monoclinic Sr2SiS4 (P21/m); r2SCAN+rVV10, without spin-orbit coupling, averaged at 300 K, over all directions; mean hole mass 1.15 mₑ
orthorhombic barium metatantalate (Pbam); r2SCAN, without spin-orbit coupling, averaged at 300 K, over all directions; mean hole mass 2.22 mₑ
scheelite hafnium germanate; r2SCAN, averaged at 300 K, over all directions; mean hole mass 3.31 mₑ
cubic barium zirconate; r2SCAN+rVV10, averaged at 300 K; mean hole mass 2.00 mₑ
triclinic BiCu16In8Al7Se16S16 (P1); r2SCAN, averaged at 300 K, over all directions; mean hole mass 2.49 mₑ
orthorhombic Li5ReN4 (Pmmn); r2SCAN, averaged at 300 K, over all directions; mean hole mass 2.19 mₑ
orthorhombic Dy3NSe3 (Pnma); r2SCAN+rVV10, without spin-orbit coupling, averaged at 300 K, over all directions; mean hole mass 0.92 mₑ
monoclinic K6Si2O7 (P21/c); r2SCAN+rVV10, averaged at 300 K; mean hole mass 10.86 mₑ
monoclinic ScSb15O24 (Pm); r2SCAN, averaged at 300 K, over all directions; mean hole mass 5.14 mₑ
wurtz-stannite Ag2CdGeS4; r2SCAN+rVV10, averaged at 300 K; mean hole mass 0.86 mₑ
rhombohedral lithium hexafluorotantalate (R-3); r2SCAN+rVV10, averaged at 300 K; mean hole mass 14.69 mₑ
monoclinic SnSi2O6 (C2/c); r2SCAN+rVV10, averaged at 300 K; mean hole mass 4.44 mₑ
Ga2GeO5 (Pnnm); r2SCAN, averaged at 300 K, over all directions; mean hole mass 5.43 mₑ
orthorhombic TlCu2TaS4 (Ama2); r2SCAN, averaged at 300 K, over all directions; mean hole mass 1.70 mₑ
tetragonal CuHg2AlS4 (I-42m); r2SCAN, averaged at 300 K, over all directions; mean hole mass 2.44 mₑ
MgCd4O5 (P3m1); r2SCAN, averaged at 300 K, over all directions; mean hole mass 2.21 mₑ
tetragonal HgBeS2 (I-42d); r2SCAN, averaged at 300 K, over all directions; mean hole mass 0.90 mₑ
rhombohedral magnesium zirconate (R3c); r2SCAN+rVV10, averaged at 300 K; mean hole mass 5.26 mₑ
diaspore (aluminum oxyhydroxide) (Pnma); r2SCAN+rVV10, averaged at 300 K; mean hole mass 2.82 mₑ
triclinic bismuth triazide (P-1); r2SCAN+rVV10, averaged at 300 K; mean hole mass 1.24 mₑ
magnesium scandium selenide spinel; r2SCAN+rVV10, without spin-orbit coupling, averaged at 300 K, over all directions; mean hole mass 0.83 mₑ
orthorhombic RbNd2AgS4 (Cmcm); r2SCAN+rVV10, without spin-orbit coupling, averaged at 300 K, over all directions; mean hole mass 0.87 mₑ
Ag7PS6 (P213); r2SCAN, averaged at 300 K, over all directions; mean hole mass 4.89 mₑ
BiAuW2O8 (C2/m); r2SCAN+rVV10, averaged at 300 K; mean hole mass 2.51 mₑ
TbO(OH) (P21/m); r2SCAN, averaged at 300 K, over all directions; mean hole mass 1.71 mₑ
monoclinic ZnTiNb2O8 (P2); r2SCAN+rVV10, averaged at 300 K; mean hole mass 3.69 mₑ
orthorhombic Mg2GaSbN4 (Pmn21); a calculation of effective masses (r2SCAN on HSE06's structure, without spin-orbit coupling); mean hole mass 1.74 mₑ; hole mass in the lightest direction 0.77 mₑ; hole mass in the heaviest direction 8.63 mₑ; density-of-states mass of the holes 3.68 mₑ; holes' distance to the next band at their edge 0.03 eV; holes' least distance to the next band, among the states near their edge 0.02 eV
orthorhombic Ca3PbSe4 (Pmmm); r2SCAN, averaged at 300 K, over all directions; mean hole mass 0.40 mₑ
monoclinic MgTeO4 (P21/c); r2SCAN, averaged at 300 K, over all directions; mean hole mass 1.97 mₑ
Ba16HgMn7I48 (P-1); r2SCAN+U+rVV10, without spin-orbit coupling, averaged at 300 K, over all directions; mean hole mass 8.76 mₑ
β-NiUO4; r2SCAN+U+rVV10, without spin-orbit coupling, averaged at 300 K, over all directions; mean hole mass 3.25 mₑ
ThGeO4 (I41/a); r2SCAN, averaged at 300 K, over all directions; mean hole mass 3.20 mₑ